Calculated properties

HgZn2SSe2 (I-4m2); HSE12; theoretical maximum bandgap in the neighbourhood of the Fermi energy 1.709 eV; theoretical HOMO-LUMO energy gap ΔEHL 1.709 eV
HfZr3O8 (I-42m); mBJ; theoretical maximum bandgap in the neighbourhood of the Fermi energy 5.188 eV; theoretical HOMO-LUMO energy gap ΔEHL 5.188 eV
B₂Cu₂O₆Sr (I4/mcm, No. 140), B-site Al, 1 out of 8; hybrid DFT (HSE06) (remark: not the ground state); theoretical maximum bandgap in the neighbourhood of the Fermi energy 3.320 eV; highest spin magnetic moment among all atomic sites 0.743 μ_B
B-Ta2O5 (C2/c), Mn substituting for Ta, 1 in 8; HISS (remark: doubtful: the cell isn't fully relaxed); theoretical maximum bandgap in the neighbourhood of the Fermi energy 3.839 eV; theoretical HOMO-LUMO energy gap ΔEHL 3.839 eV; total spin magnetic moment of the cell 2 μ_B; highest spin magnetic moment among all atomic sites 2.728 μ_B [observed: undoped Ta2O5 (phase not stated): band gap = 4.0 eV]
NiAs-type MgTe (P63/mmc), Ti substituting for Mg, 1 in 36; r2SCAN+rVV10 (remark: doubtful: the run may have ended in a false, metastable or unconverged electronic or spin state); theoretical maximum bandgap in the neighbourhood of the Fermi energy 0.708 eV; theoretical HOMO-LUMO energy gap ΔEHL 0.000 eV [observed: undoped MgTe (phase not stated): band gap = 3.49 eV]
Se₁₀Sn₂TiZr₂ (C2/m, No. 12); GW (G0W0 from r2SCAN); theoretical maximum bandgap in the neighbourhood of the Fermi energy 0.825 eV; theoretical HOMO-LUMO energy gap ΔEHL 0.825 eV
PbSe₂Zn (P6₃mc, No. 186); DD-r2SCANH; theoretical maximum bandgap in the neighbourhood of the Fermi energy 1.308 eV; theoretical HOMO-LUMO energy gap ΔEHL 1.308 eV
BeHg₆Te₇ (R3, No. 146), Hg-site Cd (site 1 of 2), 1 out of 12; evGW0@r2SCAN; theoretical maximum bandgap in the neighbourhood of the Fermi energy 0.359 eV; theoretical HOMO-LUMO energy gap ΔEHL 0.359 eV
wolframite-type ScTaO4 (P2/c); MS0; theoretical maximum bandgap in the neighbourhood of the Fermi energy 4.484 eV; theoretical HOMO-LUMO energy gap ΔEHL 4.484 eV
AsP₃Si₂Zn₂ (C2, No. 5), As-site S, 1 out of 4; hybrid DFT (HSE06); theoretical maximum bandgap in the neighbourhood of the Fermi energy 1.710 eV; theoretical HOMO-LUMO energy gap ΔEHL 0.000 eV
AgLaOSe (P4/nmm, No. 129), neutral H in an interstitial position, 32 atoms/cell; r2SCAN+rVV10; theoretical maximum bandgap in the neighbourhood of the Fermi energy 1.680 eV; theoretical HOMO-LUMO energy gap ΔEHL 0.000 eV
Pb4Sn3Se7 (C2/m), In substituting for Pb (site 2 of 2), 1 in 12; BEEF-vdW; theoretical maximum bandgap in the neighbourhood of the Fermi energy 0.235 eV; theoretical HOMO-LUMO energy gap ΔEHL 0.000 eV
Pb₇S₆Se₂Sn (P-1, No. 2); hybrid DFT (HSE06); theoretical maximum bandgap in the neighbourhood of the Fermi energy 0.664 eV; theoretical HOMO-LUMO energy gap ΔEHL 0.664 eV
β′-molybdenum(VI) oxide; GW (G0W0 from r2SCAN); theoretical maximum bandgap in the neighbourhood of the Fermi energy 2.529 eV; theoretical HOMO-LUMO energy gap ΔEHL 2.529 eV [observed: MoO3 (Pnma): band gap = 2.9 eV (direct)]
Ag₂STe (Pc, No. 7); MGGAC; theoretical maximum bandgap in the neighbourhood of the Fermi energy 0.906 eV; theoretical HOMO-LUMO energy gap ΔEHL 0.906 eV
Ni2SiO4 (Fd-3m), F substituting for O, 1 in 16; hybrid DFT (HSE06) (remark: doubtful); theoretical maximum bandgap in the neighbourhood of the Fermi energy 2.111 eV